- ordered Ti5Si0.5Ge0.5 (space group C2/m): r2SCAN volume 16.3 Å^3/atom
- SrRu2Ge2 (space group Fddd): r2SCAN+SOC electronic DOS in a window of about ±0.2 eV centered on the Fermi energy 0.246 states/eV per atom
- PtPd3Ni4 (space group I4/mmm): PET-OMat-S (machine-learned potential) lowest optical-branch frequency at the BZ center (negative for an imaginary mode) 94.90 cm-1
- Fe3RhCo2 (space group P4/mmm), neutral Fe antisite on the Co site (Fe_Co), 24-atom cell, from the pure elements: r2SCAN defect formation enthalpy ΔHf 0.15 eV
- AgTaSe3 (space group Cmcm): r2SCAN electronic DOS in a window of about ±0.4 eV centered on the Fermi energy 0.078 states/eV per atom
- MgCd8 (space group I4/mmm): vdW-DF3-opt2 volume 21.4 Å^3/atom
- Rh2Co3Ru (space group P-1): r2SCAN (remark: doubtful) VRH shear modulus G 68.71 GPa, isotropic Young's modulus in the Voigt–Reuss–Hill (VRH) scheme 187.4 GPa, νH 0.364, isotropic aggregate VP 5.472 km s⁻¹, transverse elastic wave velocity in the polycrystal 2.532 km s⁻¹, Debye temperature from elastic wave velocities 366.0 K
- GaAl3P2As2 (space group P-4m2), substitutional In on the Al site (In_Al) (next to 4 As), 1 in 12: PBEsol ΔE_sub 0.65 eV
- FePtPdNi (space group R3m): PBEsol electronic DOS in a window of about ±0.2 eV centered on the Fermi energy 1.100 states/eV per atom, Fermi velocity averaged over the Fermi surface 3.086 10⁵ m/s, electron spin polarization in an energy window around EF -62.39 %, VRH shear modulus G 94.15 GPa, isotropic Young's modulus in the Voigt–Reuss–Hill (VRH) scheme 247.4 GPa, C11 371.9 GPa
- AlB2P3 (space group Pmm2), substitutional Ge on the Al site (Ge_Al), 1 in 8: r2SCAN unit cell dimension a 3.383 Å, unit-cell parameter b 10.43 Å, c-axis lattice parameter 4.890 Å, mean dopant-site bond length (CN = 4) 2.280 Å, change in cell volume per atom -0.447 %
- ScGa2N3(010) (space group Cmc21), 8.6 Å film: PBEsol surface energy 1.64 J/m^2
- D023 MgAg3(100), 4.1 Å film: HSE06 (remark: doubtful: it includes the strain energy of another functional's geometry) surface energy 0.95 J/m^2
- Ti5Cu3Al2 (space group P3m1), neutral Al antisite on the Ti site (Al_Ti) (site 2 of 5), 40-atom cell, from the pure elements: MACE-MPA-0 (machine-learned potential) defect formation enthalpy ΔHf -1.14 eV
- Y3Al (space group Pm-3m), (111) surface, 10.9 Å film: optPBE-vdW electron work function 3.61 eV
- HfIrCoAl(110) (space group F-43m), 8.7 Å film: PBEsol surface energy 2.15 J/m^2
- Nb5SnGe2 (space group Fmmm): r2SCAN+D3(BJ)-ATM electronic DOS in a window of about ±0.4 eV centered on the Fermi energy 0.415 states/eV per atom
- Ti2Pd2Au2InAl (space group P-4m2), neutral Au-on-In antisite, 32-atom cell, from the pure elements: PBEsol defect formation enthalpy ΔHf 0.22 eV
- La3NiAl3Ge2 (space group P-62m): PBEsol formation energy -0.69 eV/atom
- ordered Sn0.5Ge0.5 (space group R3m), neutral Ge vacancy defect (Vac_Ge) (site 1 of 4), 32-atom cell, Sn-rich: PET-MAD-S 1.6 (machine-learned potential) defect formation enthalpy ΔHf 1.77 eV
- LaPtAuGa2 (space group Cmme), substitutional Ir on the Pt site (Ir_Pt), 1 in 6: PBEsol unit cell dimension a 6.267 Å, unit-cell parameter b 6.121 Å, c-axis lattice parameter 10.27 Å, mean dopant-site bond length (CN = 5) 2.517 Å, change in cell volume per atom -0.252 %
- La2GeS5 (space group Pbam), (100) surface, 3.9 Å film: optB88-vdW (remark: doubtful: it includes the strain energy of another functional's geometry) surface energy 0.79 J/m^2
- K3Na3As2PH3 (space group R3): PET-MAD-S 1.6 (machine-learned potential) VRH shear modulus G 8.74 GPa, isotropic Young's modulus in the Voigt–Reuss–Hill (VRH) scheme 22.68 GPa, highest zone-center phonon frequency of the computed cell 2204 cm-1, E_mix (ref. KNaPH and KNaAsH, both P3m1) 0.464 meV atom⁻¹, νH 0.297, isotropic aggregate VP 3.741 km s⁻¹
- monoclinic FeAsO4 (space group P21/c), (001) surface, 11.0 Å film: SevenNet-l3i5 (machine-learned potential) (remark: not the ground state) surface energy 1.44 J/m^2
- IrAl3(001) (space group Cmcm), 4.2 Å film: PBEsol electron work function 4.36 eV